Computed values

Compound; Symmetry; Case; Method; Magnetic moment per atom [μB/atom]
Co9CuPd2; Immm; -; r²SCAN; 1.50
IrNi5; Cmmm; biaxial ε∥ = -0.75%, (010) plane; GGA-PBEsol; 0.53
K2RbErI6; R3; -; r²SCAN0; 0.30
CoRh2Pd; I-4m2; -; LDA; 0.62